Simulation summary

r²SCAN+rVV10 with HSE06 band edges predicts that a scandium monoselenide (100) contact on lithium bromide (100) (remark: this method failed a lab check: a barrier's change between two metals on one substrate) has an n-type Schottky barrier of 1.64 eV and a p-type Schottky barrier of 4.50 eV.
r²SCAN+rVV10 with HSE06 band edges predicts that I4/mcm Ni2B(101) on Fm-3m CaS(100) (remark: this method failed a lab check: a barrier's change between two metals on one substrate) has an n-type Schottky barrier of 1.37 eV and a p-type Schottky barrier of 2.02 eV.
r²SCAN with HSE06 band edges gives the thallium/indium phosphide (110) interface (remark: this method failed a lab check: a barrier's change between two contacts on one III–V crystal; this method failed a lab check: a barrier's change between two nitrides or other such compounds on Si or Ge) an n-type Schottky barrier of 0.373 eV and a p-type Schottky barrier of 0.964 eV.
r²SCAN+rVV10 with HSE06 band edges predicts that 1L-ZrS3 supported on palladium (110) (remark: the sheet didn't stay whole; this method failed a lab check: a barrier's change between two contacts, against spectra) has an n-type Schottky barrier of 0.492 eV and a p-type Schottky barrier of 1.53 eV.